{"formula": "Rb4SrNi3F12", "sg": "R-3m", "xc": "r²SCAN", "largest on-site spin moment [μ_B]": 1.750}